formula & case & functional & remark & calculated ΔE$_g$ on doping (host-like band edges) [eV] \\
\hline
c-Ge (Fd-3m) at a substitutional Sn doping level of 3.4×10²⁰ cm⁻³ (atomic fraction 0.781%) & periodic neutral impurities, r2SCAN lattice of the undoped host, spin-orbit coupling neglected, conduction band minimum taken at the L point & LAK on r²SCAN geometries & the same calculation in HSE06 missed its lab check & -0.004 \\